Calculated properties

| crystal | symmetry | functional | theoretical minimum vertical gap between the valence and conduction bands [eV] |
|---|---|---|---|
| Lu2ZrO4(SeO4) | I-42m | HSE06 | 4.66 |